Within HSE06, Mg on Hf's site next to Zr on Hf's site in HfO2 in Pca21 is found to have an ε(0/-2) − Ev of 1.38 eV and an Ec − ε(0/-2) of 4.71 eV.
The (001) surface of monoclinic ordered CuGaSe₁.₅S₀.₅ in C2 (terminated by Cu over Se, from the bulk band edges) was studied in HSE06, where its conduction band minimum below the vacuum level equals 4.04 eV.
The (100) surface of monoclinic AgV₃O₈ in P2₁/m (terminated by O over O and VO, from the bulk band edges) was studied in r2SCAN, where its ionization potential (IP) equals 7.10 eV.
The (201̄) surface of monoclinic BaTe₂F₁₀ in C2/c (terminated by 2 F over F, from the bulk band edges) was studied in HSE06, where its conduction band minimum below the vacuum level equals 2.41 eV.